Calculated properties

Crystal & Space group & Functional & Result \\
\hline
K$_2$AgAsO$_4$ & No. 82 & r2SCAN & electron effective mass in the ab plane 0.45 m_e; electron effective mass along c 0.48 m_e \\
LaCuZnAs$_2$ & No. 156 & r2SCAN+SOC & spin-orbit-induced spin splitting in the valence band 0.00 meV; α (VB spin splitting) 0.06 eV Å; CB spin splitting 0.00 meV \\